{"formula": "α-quartz silica", "case": "F_i-Zr_Si, charge 0, spin 1/2, about C1 symmetry, nucleus: Si with 4 O at 1.60 to 1.67 Å, 1.67 Å from the atom with the most spin", "xc": "HSE", "remark": "the isotropic part lacks core polarization", "²⁹Si a_iso [MHz]": 20.9, "A_dip(²⁹Si) (A∥ = A_iso + 2A_dip) [MHz]": -0.97}
{"formula": "c-silicon", "case": "In_Si-Au_Si, charge +1, spin 1/2, about Cs symmetry, nucleus: Si with 4 Si at 2.33 to 2.36 Å, 6.19 Å from the atom with the most spin, mean of 2 alike", "xc": "PBEsol on HSE06 geometries", "remark": "the isotropic part lacks core polarization", "²⁹Si a_iso [MHz]": -6.21, "A_dip(²⁹Si) (A∥ = A_iso + 2A_dip) [MHz]": -3.29}